First-principles data

Calculations on the (100) surface of LaRuSi3 [I4mm] (ending in LaRuSi3 over LaRuSi3) with r²SCAN yield an E$_{vac}$ − E$_F$ of 3.97 eV.
Calculations on the Hf$_3$BN$_2$(011) surface [No. 71] (outermost layer N, subsurface Hf and N) with r²SCAN yield an E$_{vac}$ − E$_F$ of 4.15 eV.
With r²SCAN, we obtain for the NiBaSi$_2$(010) surface [No. 59] (outermost layer Si, subsurface BaNi) an E$_{vac}$ − E$_F$ of 3.62 eV.
Calculations on the AuAg$_3$Y$_4$(100) surface [No. 123] (outermost layer Ag$_3$Au, subsurface 4 Y) with r²SCAN yield an E$_{vac}$ − E$_F$ of 4.16 eV.
With r²SCAN, we obtain for the Cr$_4$ZnCuSe$_8$(111) surface [No. 216] (outermost layer Zn, subsurface 4 Se) an E$_{vac}$ − E$_F$ of 6.21 eV.
Calculations on the (0001) surface of Ca2PdAuAs2 [P-6m2] (ending in half a plane of Ca over PdAs) with r²SCAN yield an E$_{vac}$ − E$_F$ of 2.06 eV.
Calculations on the HgAs$_2$(10$\bar{1}$) surface [No. 12] (outermost layer a half-occupied layer of Hg, subsurface As) with r2SCAN+rVV10 yield an E$_{vac}$ − E$_F$ of 4.61 eV.
With r²SCAN, we obtain for the (0001) surface of MgIr3Si7 [R-3c] (ending in 3 Si over Ir3Si) an E$_{vac}$ − E$_F$ of 4.74 eV.
With r²SCAN, we obtain for the (101) surface of TaNb4C4 [I4/m] (ending in Nb over C and Nb) an E$_{vac}$ − E$_F$ of 3.29 eV.
With r2SCAN+rVV10, we obtain for the Bi-II(100) surface (outermost layer Bi, subsurface Bi) an E$_{vac}$ − E$_F$ of 4.06 eV. When Bi (R-3m) is measured, the work function is 4.31 eV (298 K, photoelectric).
Calculations on the GaCo$_7$(111) surface [No. 225] (outermost layer 4 Co, subsurface Co$_3$Ga) with r²SCAN yield an E$_{vac}$ − E$_F$ of 5.21 eV.
With r²SCAN, we obtain for the Mg$_{17}$Sr$_2$(0001) surface [No. 194] (outermost layer Sr$_2$Mg$_6$, subsurface Mg) an E$_{vac}$ − E$_F$ of 3.54 eV.
With r²SCAN, we obtain for the RuCa$_2$O$_4$(11$\bar{1}$) surface [No. 14] (outermost layer O, subsurface Ca) an E$_{vac}$ − E$_F$ of 3.41 eV.
With r²SCAN, we obtain for the χ-Co$_3$W(10$\bar{1}$1) surface (outermost layer 2 Co, subsurface WCo) an E$_{vac}$ − E$_F$ of 4.67 eV.
With r²SCAN, we obtain for the (110) surface of Cu2FeSnSe4 [I-42m] (ending in half a plane of Se over FeSnSe2) an E$_{vac}$ − E$_F$ of 5.24 eV.
With r²SCAN, we obtain for the ordered Sr$_{1.5}$Ca$_{1.5}$Au$_2$(011) surface [No. 38] (outermost layer a half-occupied layer of Ca, subsurface Au and Sr) an E$_{vac}$ − E$_F$ of 2.72 eV.
Calculations on the (001) surface of CoNiAs4 [P2/m] (ending in As over Ni) with r²SCAN yield an E$_{vac}$ − E$_F$ of 5.06 eV.
Calculations on the (001) surface of La6SbP2Se3 [C2/m] (ending in La over Se) with r2SCAN+rVV10 yield an E$_{vac}$ − E$_F$ of 3.01 eV.
With r²SCAN, we obtain for the (111) surface of GaMo4Te4Se4 [F-43m] (ending in Mo over 3 Se) an E$_{vac}$ − E$_F$ of 3.69 eV.
With r²SCAN, we obtain for the (100) surface of Ba2Ni5Ge4 [C2/m] (ending in Ba over Ni) an E$_{vac}$ − E$_F$ of 2.95 eV.
Calculations on the C14 Os$_2$Sm(10$\bar{1}$1) surface (outermost layer a half-occupied layer of Os, subsurface SmOs) with r²SCAN yield an E$_{vac}$ − E$_F$ of 3.15 eV.
Calculations on the RhPrSi$_2$(001) surface [No. 63] (outermost layer RhPrSi2, subsurface RhPrSi2) with r²SCAN yield an E$_{vac}$ − E$_F$ of 3.87 eV.
Calculations on the Hg$_3$Te$_2$Se(011) surface [No. 44] (outermost layer Hg, subsurface Te) with r2SCAN+rVV10 yield an E$_{vac}$ − E$_F$ of 3.60 eV.
Calculations on the PdCoSb$_2$(10$\bar{1}$1) surface [No. 164] (outermost layer a half-occupied layer of Co, subsurface Sb) with r²SCAN yield an E$_{vac}$ − E$_F$ of 4.27 eV.